Ti4Cu2O (F-43m, No. 216), Zn-on-Cu substitution (ZnCu) (6-fold site), 1 out of 8 by LDA -> D(E) averaged from about 0.4 eV below to about 0.4 eV above EF 1.029 states/eV per atom
Ti2O3(0001) slab (R-3c, No. 167), film thickness 4.6 Å by LDA -> WF 3.64 eV [measured: Ti2O3 (R-3c): work function = 3.9 eV (single crystal, (10-12) face, UHV cleaved)]
InGa4Sb5(11-20) slab (R3m, No. 160), film thickness 8.8 Å by PBE+D3 (remark: doubtful: it includes the strain energy of another functional's geometry) -> specific surface energy 0.54 J m-2
Ba2TiSnO6 (Amm2, No. 38), neutral O monovacancy (VO) (next to 2 Sn), 30 atoms per supercell, pure elements as reference by MACE-MPA-0 (machine-learned potential) -> defect formation energy 3.82 eV
Al6SbP2As3(10-10) slab (P31m, No. 157), film thickness 6.0 Å by GGA-PBEsol -> specific surface energy 0.82 J m-2
SnSiO4(110) slab (I41/amd, No. 141), film thickness 7.0 Å by PET-MAD-S 1.6 (machine-learned potential) -> specific surface energy 1.27 J m-2
Al2AsBi(11-20) slab (R3m, No. 160), film thickness 4.2 Å by PBE+D3 -> computed lowest direct bandgap 1.780 eV
TaGa2Al(100) slab (I-4m2, No. 119), film thickness 5.7 Å by GGA-PBEsol -> D(E) averaged from about 0.2 eV below to about 0.2 eV above EF 0.724 states/eV per atom
TiGa3 (Pm-3m, No. 221) by GGA-PBEsol -> E_f -0.37 eV atom⁻¹
L12 MnPt3(111) slab, film thickness 6.7 Å by GGA-PBE -> WF 5.17 eV
HfZrSi2(100) slab (P21/m, No. 11), film thickness 5.3 Å by GGA-PBE -> D(E) averaged from about 0.2 eV below to about 0.2 eV above EF 0.610 states/eV per atom
RbSb2S4 (P-1, No. 2) by GGA-PBE -> mh* (harmonic average over directions) 1.212 m₀
rutile-type CrO2(001) slab, film thickness 7.2 Å by GGA-PBEsol -> WF 5.95 eV
W2MoCrN4(010) slab (Cm, No. 8), film thickness 4.2 Å by GGA-PBEsol -> computed E_gap 0.00 eV
R8 Si (R-3, No. 148), neutral vacancy (VSi) (site 2 of 2), 32 atoms per supercell, pure elements as reference by optB88-vdW (remark: doubtful: it includes the strain energy of another functional's geometry) -> defect formation energy 2.35 eV
Al4AsP3 (P-43m, No. 215) by PBE+D3(BJ) -> cell volume per atom 20.8 A^3/atom
GaBNP (P3m1, No. 156) by MACE-MPA-0 (machine-learned potential) -> cell volume per atom 12.2 A^3/atom
ferroelectric LiNbO3 by GGA-PBE -> arithmetic mean of the Voigt and Reuss shear moduli 56.01 GPa, isotropic Young's modulus in the Voigt–Reuss–Hill (VRH) scheme 142.5 GPa, stiffness matrix element C11 183.9 GPa, stiffness matrix element C12 57.90 GPa, stiffness matrix element C13 59.88 GPa, stiffness matrix element C33 216.3 GPa [measured: shear modulus = 68 GPa, Young's modulus = 170 GPa, C11 = 203 GPa (single crystal, constant field), C12 = 55 GPa (single crystal, 298 K), C13 = 75 GPa (single crystal, constant field), C33 = 243 GPa (trigonal, single crystal, 298 K, adiabatic)]
W4S7Se (P3m1, No. 156), Sb-on-Se substitution (SbSe), 1 out of 4 by PBE+D3(BJ) -> length of lattice vector a 3.169 angstrom, lattice parameter c 24.59 angstrom, ⟨d⟩ from the doped site to its 3 NNs 2.776 angstrom, lattice volume change on a per-atom basis 0.608 %
Pt2S3Te (P3m1, No. 156), neutral antisite S on the Te sublattice (STe), 24 atoms per supercell, pure elements as reference by vdW-DF-C09 (remark: doubtful: it includes the strain energy of another functional's geometry) -> defect formation energy -0.81 eV
α-Si3N4 (P31c), C substituting for N (site 2 of 4), 1 in 16 by revPBE (remark: doubtful) -> cell spin magnetic moment 0.500 μB, maximum atom-resolved spin moment 0.274 μB
CdHgZnSe3 (Imm2, No. 44), neutral Hg monovacancy (VHg), supercell of 30 atoms by GGA-PBEsol -> mean outward NN displacement Δr around the defect -0.269 angstrom, maximum displacement of a host atom from its unrelaxed position 0.329 angstrom
MgAg(110) slab (Pm-3m, No. 221), film thickness 6.9 Å by LDA -> specific surface energy 1.03 J m-2
L10 NiCu (P4/mmm) by GGA-PBEsol -> Fermi velocity averaged over the Fermi surface 2.943 10⁵ m/s
CsSbWO6 (Imma, No. 74) by r²SCAN -> cell volume per atom 15.2 A^3/atom
RuSi2 (Fm-3m, No. 225) by GGA-PBEsol -> D(E) averaged from about 0.4 eV below to about 0.4 eV above EF 0.634 states/eV per atom
ZrTi3N4 (C2/m) by PET-OMAD-S (machine-learned potential) -> E_f -1.93 eV atom⁻¹
rock-salt CdO by LDA -> polycrystalline longitudinal sound velocity 5.607 km s⁻¹, transverse acoustic velocity vT in polycrystalline form 2.755 km s⁻¹, Debye temperature from elastic constants 398.1 K [measured: Debye temperature = 415 K (cubic)]
Mn2BiSbSe4I2 (Cm, No. 8) by GGA-PBE (remark: doubtful: it includes the strain energy of another functional's geometry) -> enthalpy of mixing ΔH_mix from the C2/m end members MnSbSe2I and MnBiSe2I 0.314 meV atom⁻¹
Zn2SSe (Pmc21), (010) surface, 13.4 Å film by PBE+D3(BJ) -> EA 3.87 eV
α-Ga2O3(0001) slab, film thickness 9.0 Å by GGA-PBE -> ionization energy 6.85 eV
MgHgZn2O4(11-20) slab (P3m1, No. 156), film thickness 8.4 Å by WC -> ionization energy 5.27 eV